At the PBEsol level, alpha-Ta5Si3 in I4/mcm, no. 140 (r2SCAN lattice parameters and atomic positions) shows a (ρ₀λ)_a, constant mean free path of 18.0 ×10⁻¹⁶ Ω m², a resistivity–mean free path product for transport along c, constant-λ approximation of 15.6 ×10⁻¹⁶ Ω m² and a resistivity-mean free path product ρλ in the constant-λ approximation (from the orientationally averaged conductivity) of 17.1 ×10⁻¹⁶ Ω m².
At the HSE06 level, Na3B20 in Cmmm (r2SCAN structure, axes c < a < b) shows a (ρ₀λ)_a, constant mean free path of 22.8 ×10⁻¹⁶ Ω m², a b-axis ρ₀λ figure of merit in the constant-mean-free-path approximation of 78.7 ×10⁻¹⁶ Ω m², a resistivity–mean free path product for transport along c, constant-λ approximation of 48.7 ×10⁻¹⁶ Ω m² and a resistivity-mean free path product ρλ in the constant-λ approximation (from the orientationally averaged conductivity) of 38.9 ×10⁻¹⁶ Ω m².
According to r2SCAN, BaAg2 in P6/mmm, no. 191 (r2SCAN lattice parameters and atomic positions) has a (ρ₀λ)_a, constant mean free path of 19.7 ×10⁻¹⁶ Ω m², a resistivity–mean free path product for transport along c, constant-λ approximation of 33.0 ×10⁻¹⁶ Ω m² and a resistivity-mean free path product ρλ in the constant-λ approximation (from the orientationally averaged conductivity) of 22.7 ×10⁻¹⁶ Ω m².
At the RPBE level, LiB in P63/mmc, no. 194 (remark: not checked against measurements; the lattice has imaginary phonons at 295 K in one or more functionals) shows a (ρ₀λ)_a, constant mean free path of 60.8 ×10⁻¹⁶ Ω m², a resistivity–mean free path product for transport along c, constant-λ approximation of 7.45 ×10⁻¹⁶ Ω m² and a direction-averaged ρ₀λ product (constant mean free path approximation) of 18.0 ×10⁻¹⁶ Ω m².